Computed values

crystal & symmetry & system & method & remark & result \\
\hline
Nb$_{2}$PS$_{10}$ & #18 & - & DFT-HSE06 & - & in-plane averaged m$_{h}$* at the HSE06 level 1.86 mₑ \\
La2AlTe & Cmcm & temperature: 300, mass of: Al, mass: 128.0 & Boltzmann equation in r²SCAN, with Al's mass set to 128 & without scattering by electrons or spins; metallic, and in good metals electrons carry most of the heat; the lattice part leaves out scattering by electrons, so may be too high & b-axis lattice thermal conductivity at room temperature (BTE, r2SCAN) with the atomic mass of one element changed 1.94 W/(m·K); c-axis lattice thermal conductivity at room temperature from the Boltzmann transport equation in r2SCAN with the atomic mass of one element altered 7.47 W/(m·K) \\
Sc$_{3}$PdGa$_{3}$ intermetallic & #12 & - & DFT-r2SCAN & - & bulk modulus B 94 GPa \\
BeCdSn2As4 & I-4 & - & DFT-HSE06 & - & calculated minimum direct band gap 0.79 eV; calculated E$_{gap}$ with SO coupling 0.67 eV \\
CoCuAl$_{3}$ intermetallic & #156 & - & DFT-r2SCAN & - & formation energy from the elements -0.4 eV/atom \\
Ag$_{2}$BeGeS$_{4}$ & #82 & - & DFT-r2SCAN & - & net spin moment 0.0 μB per atom \\
TaNiGe & Pnma & - & r²SCAN, from the optical spectrum & - & plasma frequency ω$_{p}$ of the free electrons 2.92 eV \\
lithium tin selenide (Li$_{2}$SnSe$_{3}$) & #9 & - & r²SCANh & without LO-TO splitting & maximum zone-center phonon frequency (no LO-TO splitting) 380 1/cm \\